Simulation summary

MnP-type TeZr, Zr 3d photoelectron line, reference: zirconium, in space group 194 by DFT-r2SCAN → binding energy with respect to EF 179.44 eV, core-electron binding energy shift (ΔCEBE) 0.64 eV, core-level shift excluding final-state screening 0.80 eV, screening contribution to the core-level shift -0.15 eV
Al8Fe4Sc (#139), Sc 2p photoelectron line, reference: scandium, in space group 194 by DFT-r2SCAN → binding energy with respect to EF 398.48 eV, core-electron binding energy shift (ΔCEBE) 0.18 eV, core-level shift excluding final-state screening 0.12 eV, screening contribution to the core-level shift 0.06 eV